Calculated properties

Q: What does MACE-MPA-0 (machine-learned potential) give for Rb4HICl2 in Cmmm, #65?
A: The energy of formation is -1.46 eV/atom.

Q: What does PET-OMat-S (machine-learned potential) give for AgCuCdSiSe4 in I-4, #82?
A: The energy of formation is -0.37 eV/atom.

Q: What does LDA give for MgZn4S5 in I-4m2?
A: The energy of formation is -1.01 eV/atom.

Q: What does HSE06 give for TiMo2 in Cmcm?
A: The energy of formation is -0.10 eV/atom.